Simulation summary

| crystal | case | functional | remark | result |
|---|---|---|---|---|
| buckled-dimer Si₀.₅Ge₀.₅(100)p(2×2) surface without adsorbates | C atom (in C8H13Pt; bonded to 3 H and Pt; C-Pt 2.06 Å) of reacted Pt(MeCp)Me3 (split into C8H13Pt (on Ge and Si) and CH3 (on Si)), θ = 0.82 nm⁻² | r2SCAN ΔSCF on r2SCAN+rVV10 geometries | not checked against measurements; one random arrangement of the alloy; other products may be lower | core-level C 1s binding-energy shift (relative to C bonded to 3 H and Pt in gaseous Pt(MeCp)Me3) -0.21 eV; initial-state part of the C 1s shift (relative to C bonded to 3 H and Pt in gaseous Pt(MeCp)Me3) 1.61 eV; final-state (screening) part of the C 1s shift (relative to C bonded to 3 H and Pt in gaseous Pt(MeCp)Me3) -1.82 eV |
| α-cristobalite SiO₂ (101) with silanol number α_OH = 4.9 nm⁻² (single silanols) | C atom (in CH5InN; bonded to 3 H and In) of the adsorbed product of the step O-InMe2* + NH3 → O-InMe(NH2)* + CH4 (earlier: InMe3 binds at O-H and loses Me as CH4), θ = 0.61 nm⁻² | r2SCAN ΔSCF on r2SCAN+rVV10 geometries | not checked against measurements; the product may have lower forms | E_B(C 1s) − E_B(C 1s, C bonded to 3 H and In in gas-phase InMe3) 0.75 eV; initial-state contribution to the C 1s core-level binding-energy shift relative to C bonded to 3 H and In in gaseous InMe3 1.32 eV; ΔBE_FS(C 1s) vs. C bonded to 3 H and In in gas-phase In(CH3)3 -0.57 eV |
| clean (1̄11) face of ZrO₂ in the monoclinic phase | C atom (in C12H29N3Ta; bonded to 2 H, N and C; one of 4 alike) of reacted Ta(NtBu)(NEt2)3 (split into C12H29N3Ta (on O and Zr) and C4H10N (on Zr)), θ = 0.56 nm⁻² | r2SCAN ΔSCF on r2SCAN+rVV10 geometries | not checked against measurements; other products may be lower | core-level C 1s binding-energy shift (relative to C bonded to 2 H, N and C in gaseous Ta(NtBu)(NEt2)3, a mean over 6 such atoms) 0.35 eV; initial-state part of the C 1s shift (relative to C bonded to 2 H, N and C in gaseous Ta(NtBu)(NEt2)3, a mean over 6 such atoms) 1.29 eV; final-state (screening) part of the C 1s shift (relative to C bonded to 2 H, N and C in gaseous Ta(NtBu)(NEt2)3, a mean over 6 such atoms) -0.94 eV |
| bare Ni(111) | C atom (in C2H5Zn; bonded to 3 H and C) of the adsorbed product of the step ZnEt2 → ZnEt* + Et*, coverage 1.20 per nm² | RPBE ΔSCF on r2SCAN+rVV10 geometries | not checked against measurements; the product may have lower forms; the hole is probably overscreened in this small cell; a charge-transfer final state, so the main line may lie higher | ΔBE (C 1s, adsorbate-free surface WF added) vs. C bonded to 3 H and C in DEZn gas -1.07 eV |
| pristine (101) facet of anatase TiO₂ | C atom (bonded to 3 H and O) of intact adsorbed SiMe3(OMe), θ = 0.86 nm⁻² | r2SCAN ΔSCF on r2SCAN+rVV10 geometries | not checked against measurements | C 1s BE shift, ref. C bonded to 3 H and O in gaseous SiMe3(OMe) -0.15 eV; initial-state part of the C 1s shift (relative to C bonded to 3 H and O in gaseous SiMe3(OMe)) 1.18 eV; final-state (screening) part of the C 1s shift (relative to C bonded to 3 H and O in gaseous SiMe3(OMe)) -1.33 eV |
| monoclinic HfO₂(1̄11) hydroxylated to 2.3 bridged and 2.3 terminal OH groups/nm² | C atom (bonded to N and 3 C) of intact adsorbed tBuNH2, θ = 0.76 nm⁻² | r2SCAN ΔSCF on r2SCAN+rVV10 geometries | not checked against measurements | core-level C 1s binding-energy shift (relative to C bonded to N and 3 C in gaseous tBuNH2) -0.21 eV; initial-state part of the C 1s shift (relative to C bonded to N and 3 C in gaseous tBuNH2) 0.93 eV; final-state (screening) part of the C 1s shift (relative to C bonded to N and 3 C in gaseous tBuNH2) -1.14 eV |
| adsorbate-free W (110) facet | C atom (in C8H23HfN4; bonded to 2 H and N, and to 3 W of the surface) of reacted Hf(NMe2)4 (split into C8H23HfN4 (on W) and H (on W)), θ = 0.88 nm⁻² | PBEsol ΔSCF on r2SCAN+rVV10 geometries | not checked against measurements; other products may be lower | core-level C 1s binding-energy shift (relative to C bonded to 3 H and N in gaseous Hf(NMe2)4, a mean over 8 such atoms, after adding the adsorbate-free surface's work function) -0.43 eV |
| am-InGaZnO₄ with a surface OH concentration of 6.9 per nm² | C atom (bonded to 3 H and In; C-In 2.18 Å) of intact adsorbed (3-dimethylaminopropyl)dimethylindium, θ = 0.86 nm⁻² | HSE06 ΔSCF on r2SCAN+rVV10 geometries | not checked against measurements; one small patch, and a learned potential made the glass; the surface is metastable, as it has a lower form; partly dissociated, with a bond stretched by over 18%; a bond of the surface opens | core-level C 1s binding-energy shift (relative to C bonded to 3 H and In in gaseous InMe2(dmp)) -0.59 eV |